Computed values

Formula, Symmetry, Case, Theory, Remark, Result
HfZr₂CN₂, "I4/mmm, #139", "(1 1 0)-oriented surface, film 11.4 angstroms in thickness", MS0, doubtful: it includes the strain energy of another functional's geometry, surface energy per unit area 1.56 J/m²
ordered Hf₁.₅Ti₀.₅IrAl₈, "I4mm, #107", -, PET-OMat-S (machine-learned potential), -, transverse acoustic velocity vT in polycrystalline form 3.199 km s⁻¹; Debye temperature from elastic constants 412.4 K
Ag₂TeI₆, "P-31m, #162", "atomically thin sheet, layer number N = 1", HSE06+D3, -, ionization energy 6.56 eV
stannite-type Cu₂ZnSiSe₄, -, "indium dopant on a zinc site, 1 out of 4", PBEsol, -, substitution energy 1.09 eV
Hf2ZrTaS8, P2/m, "neutral S vacancy (site 4 of 4), 24-atom cell", GAM, -, N(E) within ~0.4 eV of EF 0.264 states/eV per atom
AcCuTeO₆, "P312, #149", "(11-20)-oriented surface, film 7.8 angstroms in thickness", PBEsol, doubtful, E_vac − EF 6.27 eV
Y3RuNi2, P4/mmm, -, SOGGA, -, N(E) within ~0.2 eV of EF 0.522 states/eV per atom
ZrPbO₄, "I4₁/a, #88", "(1 1 0)-oriented surface, film 5.5 angstroms in thickness", r2SCAN, -, E_vac − E_CBM 5.31 eV
CaSnO3, Pnma, "Se substituting for O (next to 2 Ca and 2 Sn), 1 in 24", PBEsol+D3(BJ), doubtful: it includes the strain energy of another functional's geometry, substitution energy 4.92 eV
HfTaC₂, "R-3m, #166", "tungsten dopant on a tantalum site, 1 out of 7", r2SCAN, -, substitution energy 1.73 eV
BaCu₂Al, "Pmmn, #59", "(0 1 0)-oriented surface, film 6.9 angstroms in thickness", r2SCAN, -, E_vac − EF 3.45 eV
NaMoF₆, "Fm-3m, #225", -, r2SCAN, -, N(E) within ~0.2 eV of EF 0.980 states/eV per atom; spin polarization ratio near the Fermi energy 100 %; maximum atom-resolved spin moment 0.645 μB
Al₂SiSe, "I-42d, #122", -, PBEsol, doubtful, static dielectric constant ε0 13.4
Y₃Au₄Si₄, "Immm, #71", "neutral gold-on-silicon antisite defect (3-fold site), pure-element reservoirs, 33-atom supercell", PET-OMat-S (machine-learned potential), -, ΔEf 0.76 eV
BaAu₂SnSe₃S, "P1, #1", -, mBJ, doubtful, electron band mass 0.61 m0
Sb2Se2Te, R3m, "Si substituting for Se (6-fold site), 1 in 14", PET-OMat-S+D3(BJ) (machine-learned potential), -, substitution energy 1.82 eV